Calculated properties

| Formula | Theory | Remark | Length of the breaking C-O bond in the transition state [angstrom] | Magnitude of the TS imaginary frequency with the slab atoms held fixed [cm^-1] | q_Bader(ads) at the TS [e] | ZPE difference between transition state and initial state [eV] |
|---|---|---|---|---|---|---|
| surface reaction OC(O)C(O)CC(O)O_ads → OC(O)CC(O)CO_ads + O_ads on single-crystal Cu(111) | rev-vdW-DF2 | a lower path, on which other bonds change too, may exist | 2.28 | 181 | -2.11 | -0.05 |
| the reaction HCHO* → CH2* + O* on Mo(110) | rev-vdW-DF2 | - | 1.90 | 490 | -1.26 | -0.07 |